Task: estimate the HISS+SOC result for Ti2SiSb3 [P-4m2, tetragonal].
Answer: density of states within about 0.4 eV of the Fermi energy 0.292 states/eV per atom

Task: estimate the WC result for SnCu4Ag [F-43m, cubic].
Answer: density of states within about 0.4 eV of the Fermi energy 0.367 states/eV per atom

Q: What does GGA-PBEsol give for a neutral aluminum vacancy defect (site 4 of 5) in Al7Sr2Si [P-4m2, tetragonal] (calculated in a cell of 40 atoms)?
A: The density of states within about 0.4 eV of the Fermi energy is 0.322 states/eV per atom.

Task: estimate the GGA-PBEsol result for an arsenic-for-germanium substitution in ordered Ge0.125Si0.875 [R-3m, rhombohedral] (+0.8% (0001) biaxial strain ({111} of the parent cubic lattice), 14.3% As-doped).
Answer: density of states within about 0.4 eV of the Fermi energy 0.465 states/eV per atom

Task: estimate the GGA-PBEsol result for a gallium-for-tin substitution in Sn2Ag [I4/mmm, tetragonal] (1 out of 18) (remark: doubtful: it relaxed to a cell whose proportions differ from the given one's by over 8%).
Answer: density of states within about 0.4 eV of the Fermi energy 0.395 states/eV per atom

Q: What does AM05 give for an iron-for-molybdenum substitution (site 2 of 2) in Ru5Mo3 [P-6m2, hexagonal] (8.33% Fe doping)?
A: The density of states within about 0.4 eV of the Fermi energy is 0.959 states/eV per atom.

Q: What does LDA give for neutral bismuth on the zirconium site (4-fold site) in Bi2SnZr6 [P31m, trigonal] (calculated in a cell of 27 atoms)?
A: The density of states within about 0.4 eV of the Fermi energy is 0.691 states/eV per atom.

Task: estimate the HISS result for a gold-for-cobalt substitution in CoLa [P63/mmc, hexagonal] (1 out of 16).
Answer: density of states within about 0.4 eV of the Fermi energy 0.494 states/eV per atom, spin polarization near the Fermi level 15.56 % and maximum local spin moment 1.653 μB

Task: estimate the r²SCAN result for a copper-for-aluminum substitution (site 2 of 5) in Al7Co [P2/m, monoclinic] (1 out of 28).
Answer: density of states within about 0.4 eV of the Fermi energy 0.425 states/eV per atom

Q: What does GGA-PBEsol give for GaAl3Pt2Sr2Si2 [C2, monoclinic]?
A: The density of states within about 0.4 eV of the Fermi energy is 0.365 states/eV per atom and the mixing energy relative to SrPtAl2Si and SrPtGa2Si in the I4mm structure is 2.983 meV/atom.

Task: estimate the TM result for a gallium-for-silicon substitution (next to 3 Fe, 1 Si and 5 Ti) in Ti2FeSi2 [C2/m, monoclinic] (1 out of 12) (remark: doubtful: the average over energy may be far from the value at the Fermi level itself, and can even change the other way).
Answer: density of states within about 0.4 eV of the Fermi energy 0.656 states/eV per atom

Q: What does r²SCAN+rVV10 give for an indium-for-silver substitution in Ag2Pd9Fe [P4/mmm, tetragonal] (1 out of 4)?
A: The density of states within about 0.4 eV of the Fermi energy is 0.804 states/eV per atom, the spin polarization near the Fermi level is -23.00 %, the total spin moment per cell is 10.39 μB and the maximum local spin moment is 3.595 μB.

Q: What does LDA give for a silver-for-iron substitution (13-fold site) in ε-Al8Fe5 (1 out of 10)?
A: The density of states within about 0.4 eV of the Fermi energy is 0.594 states/eV per atom, the spin polarization near the Fermi level is -45.10 %, the total spin moment per cell is 11.67 μB and the maximum local spin moment is 1.746 μB.

Q: What does GGA-PBEsol give for a neutral silver vacancy defect in InZn3Ag3 [P63/m, hexagonal] (calculated in a cell of 28 atoms)?
A: The density of states within about 0.4 eV of the Fermi energy is 0.265 states/eV per atom.

Q: What does GGA-PBEsol give for a neutral Ni vacancy in IrNiCu2Al4 [Cmm2] (32-atom cell)?
A: The density of states within about 0.4 eV of the Fermi energy is 0.294 states/eV per atom.

Task: estimate the GGA-PBEsol result for Ni substituting for Pd (next to 6 In and 3 U) in UPdIn [P-62m] (11.1% Ni).
Answer: density of states within about 0.4 eV of the Fermi energy 2.236 states/eV per atom, spin polarization near the Fermi level 72.95 %, total spin moment per cell 20.55 μB and maximum local spin moment 2.020 μB

Task: estimate the revTPSS result for LaAg2AlIn [P4/mmm].
Answer: density of states within about 0.4 eV of the Fermi energy 0.638 states/eV per atom

Task: estimate the vdW-DF-cx result for Al4OsNiB4 [P4/m, tetragonal].
Answer: density of states within about 0.4 eV of the Fermi energy 0.229 states/eV per atom

Task: estimate the rev-vdW-DF2 result for a carbon-for-nitrogen substitution (next to 3 Al and 1 Mo) in AlMoN2 [P3m1, trigonal] (5.56% C doping) (remark: doubtful: the cells may differ in a second way, such as a distortion that only some of them made, so their differences needn't come from the stated change).
Answer: density of states within about 0.4 eV of the Fermi energy 0.337 states/eV per atom

Q: What does r²SCAN+rVV10 give for an arsenic-for-selenium substitution (site 2 of 4) in WTa2Se4Te2 [P3m1, trigonal] (1 out of 16) (remark: doubtful: the cell's symmetry or starting geometry may have kept it from a lower structure)?
A: The density of states within about 0.4 eV of the Fermi energy is 0.541 states/eV per atom.

Task: estimate the HSE06+D3(BJ) result for SbAs3 [Fdd2, orthorhombic].
Answer: density of states within about 0.4 eV of the Fermi energy 0.077 states/eV per atom

Q: What does r²SCAN give for WTi3C4 [I4/mmm]?
A: The density of states within about 0.4 eV of the Fermi energy is 0.282 states/eV per atom.

Q: What does v2-sregTM give for Fe2Pt2Ni3 [C2/m]?
A: The density of states within about 0.4 eV of the Fermi energy is 0.992 states/eV per atom, the spin polarization near the Fermi level is -63.01 % and the maximum local spin moment is 2.818 μB.

Q: What does GGA-PBEsol give for a cadmium-for-ruthenium substitution in AlRu2Nb [Fm-3m, cubic] (1 out of 16)?
A: The density of states within about 0.4 eV of the Fermi energy is 0.219 states/eV per atom.

Task: estimate the GGA-PBEsol result for a neutral barium vacancy defect in Ga4InAu3Ba2 [P-4m2, tetragonal] (calculated in a cell of 30 atoms).
Answer: density of states within about 0.4 eV of the Fermi energy 0.509 states/eV per atom

Task: estimate the r²SCAN result for a neutral nickel vacancy defect (next to 1 Si and 7 V) in Ni2CoV3Si3 [P3m1, trigonal] (calculated in a cell of 36 atoms).
Answer: density of states within about 0.4 eV of the Fermi energy 0.624 states/eV per atom, spin polarization near the Fermi level -6.48 %, total spin moment per cell 9.712 μB and maximum local spin moment 1.687 μB

Task: estimate the GGA-PBEsol result for a neutral lanthanum vacancy defect in Sn4IrPt3La2 [C222, orthorhombic] (calculated in a cell of 30 atoms).
Answer: density of states within about 0.4 eV of the Fermi energy 0.565 states/eV per atom

Q: What does r²SCAN give for a vanadium-for-niobium substitution in NbGe2 [P3212, trigonal] (1 out of 9)?
A: The density of states within about 0.4 eV of the Fermi energy is 0.351 states/eV per atom.

Q: What does GGA-PBEsol give for a tin-for-germanium substitution in Heusler Co2FeGe (1 out of 8)?
A: The density of states within about 0.4 eV of the Fermi energy is 1.107 states/eV per atom, the spin polarization near the Fermi level is -65.60 %, the total spin moment per cell is 43.35 μB and the maximum local spin moment is 2.819 μB.

Q: What does mBEEF give for SnCoTi [P63/mmc, hexagonal]?
A: The density of states within about 0.4 eV of the Fermi energy is 0.833 states/eV per atom.

Q: What does HISS give for a silicon-for-carbon substitution (next to 3 Ta and 3 V) in VTaHfC2 [R3m, rhombohedral] (1 out of 14) (remark: doubtful: the average over energy may be far from the value at the Fermi level itself, and can even change the other way)?
A: The density of states within about 0.4 eV of the Fermi energy is 0.315 states/eV per atom.

Q: What does GGA-PBEsol give for Hf substituting for Ti (site 4 of 5) in Ti5GeSi2 [Ama2] (1 in 20)?
A: The density of states within about 0.4 eV of the Fermi energy is 0.700 states/eV per atom.